compound  space group  theory  formation energy [eV per atom]
CeLaCo₂Si₂  P4mm  PET-OMat-S (machine-learned potential)  -0.66
WSi₃C₄  P3m1  PET-OMAD-S (machine-learned potential)  -0.01